Relaxed structures from a DFT study of BH2 adsorbed on Pt(111)

They can include metastable forms and reference structures, such as a clean host or a free molecule. Learned potentials proposed many of the starting structures, and made any amorphous part.

A slab (BH2Pt76), relaxed in rev-vdW-DF2 with the first 38 atoms held:
79
Lattice="12.1874 0 0 -6.0937 10.5546 0 0 0 22.5" pbc="T T F"
Pt 0 0 6
Pt 4.811 0.555 6
Pt 9.622 1.111 6
Pt 2.245 1.667 6
Pt 7.056 2.222 6
Pt -0.321 2.777 6
Pt 4.49 3.333 6
Pt 9.301 3.889 6
Pt 1.924 4.444 6
Pt 6.735 5 6
Pt -0.641 5.555 6
Pt 4.169 6.111 6
Pt -3.207 6.666 6
Pt 1.604 7.222 6
Pt 6.414 7.777 6
Pt -0.962 8.333 6
Pt 3.849 8.888 6
Pt -3.528 9.444 6
Pt 1.283 9.999 6
Pt 3.207 0.37 8.283
Pt 8.018 0.926 8.283
Pt 0.641 1.481 8.283
Pt 5.452 2.037 8.283
Pt 10.263 2.592 8.283
Pt 2.886 3.148 8.283
Pt 7.697 3.703 8.283
Pt 0.321 4.259 8.283
Pt 5.132 4.814 8.283
Pt -2.245 5.37 8.283
Pt 2.566 5.925 8.283
Pt 7.377 6.481 8.283
Pt 0 7.036 8.283
Pt 4.811 7.592 8.283
Pt -2.566 8.147 8.283
Pt 2.245 8.703 8.283
Pt -5.132 9.258 8.283
Pt -0.321 9.814 8.283
Pt 4.49 10.369 8.283
Pt 6.421 0.759 10.536
Pt 11.239 1.308 10.534
Pt 8.667 2.424 10.534
Pt -1.269 4.089 10.54
Pt 8.345 5.195 10.53
Pt 5.781 6.308 10.536
Pt -1.589 6.862 10.531
Pt 3.21 7.417 10.536
Pt -4.161 7.984 10.534
Pt 0.646 8.525 10.534
Pt 5.462 9.092 10.538
Pt -1.917 9.641 10.537
Pt 2.892 10.198 10.535
Pt 1.622 0.213 10.551
Pt 3.851 1.868 10.57
Pt 1.303 2.97 10.569
Pt 6.077 3.529 10.588
Pt 3.532 4.63 10.581
Pt 0.987 5.729 10.589
Pt 0.02 0.036 12.836
Pt 4.868 0.545 12.819
Pt 9.656 1.139 12.83
Pt 7.148 2.232 12.849
Pt -0.353 2.81 12.818
Pt 9.316 3.938 12.84
Pt 6.8 5.074 12.841
Pt 4.209 6.201 12.81
Pt -3.195 6.721 12.826
Pt 1.616 7.322 12.847
Pt 6.443 7.831 12.832
Pt -0.946 8.371 12.839
Pt 3.872 8.942 12.833
Pt -3.508 9.48 12.837
Pt 1.316 10.043 12.835
Pt 2.247 1.657 12.93
Pt 4.668 3.375 12.929
Pt 1.836 4.603 12.932
Pt -0.691 5.63 12.852
B 2.912 3.2 14.051
H 4.111 3.254 14.641
H 2.129 4.121 14.636

A slab (BH2Pt76), relaxed in rev-vdW-DF2 with the first 38 atoms held:
79
Lattice="12.1874 0 0 -6.0937 10.5546 0 0 0 22.5" pbc="T T F"
Pt 0 0 6
Pt 4.811 0.555 6
Pt 9.622 1.111 6
Pt 2.245 1.667 6
Pt 7.056 2.222 6
Pt -0.321 2.777 6
Pt 4.49 3.333 6
Pt 9.301 3.889 6
Pt 1.924 4.444 6
Pt 6.735 5 6
Pt -0.641 5.555 6
Pt 4.169 6.111 6
Pt -3.207 6.666 6
Pt 1.604 7.222 6
Pt 6.414 7.777 6
Pt -0.962 8.333 6
Pt 3.849 8.888 6
Pt -3.528 9.444 6
Pt 1.283 9.999 6
Pt 3.207 0.37 8.283
Pt 8.018 0.926 8.283
Pt 0.641 1.481 8.283
Pt 5.452 2.037 8.283
Pt 10.263 2.592 8.283
Pt 2.886 3.148 8.283
Pt 7.697 3.703 8.283
Pt 0.321 4.259 8.283
Pt 5.132 4.814 8.283
Pt -2.245 5.37 8.283
Pt 2.566 5.925 8.283
Pt 7.377 6.481 8.283
Pt 0 7.036 8.283
Pt 4.811 7.592 8.283
Pt -2.566 8.147 8.283
Pt 2.245 8.703 8.283
Pt -5.132 9.258 8.283
Pt -0.321 9.814 8.283
Pt 4.49 10.369 8.283
Pt 11.228 1.292 10.541
Pt 8.653 2.402 10.533
Pt -1.278 4.064 10.537
Pt 8.333 5.18 10.535
Pt 0.962 5.73 10.533
Pt 5.767 6.288 10.542
Pt -1.604 6.85 10.539
Pt 3.206 7.399 10.538
Pt -4.169 7.965 10.534
Pt 0.635 8.516 10.54
Pt 5.456 9.075 10.539
Pt 2.879 10.181 10.537
Pt 1.614 0.198 10.573
Pt 6.396 0.741 10.552
Pt 3.83 1.847 10.604
Pt 1.296 2.943 10.574
Pt 6.076 3.507 10.553
Pt 3.526 4.614 10.553
Pt -1.926 9.638 10.555
Pt 9.623 1.111 12.83
Pt 7.089 2.225 12.829
Pt -0.347 2.796 12.835
Pt 9.296 3.899 12.828
Pt 1.9 4.487 12.829
Pt 6.742 5.003 12.838
Pt -0.65 5.56 12.834
Pt 4.162 6.118 12.84
Pt -3.205 6.658 12.829
Pt 1.598 7.236 12.829
Pt 6.406 7.771 12.829
Pt -0.966 8.33 12.841
Pt 3.84 8.888 12.826
Pt -3.539 9.402 12.829
Pt 1.29 9.998 12.839
Pt 6.072 10.535 12.834
Pt 4.843 0.526 12.931
Pt 4.512 3.378 12.926
Pt 2.209 1.664 13.031
B 3.962 1.871 14.242
H 1.65 1.584 14.493
H 4.064 1.885 15.439
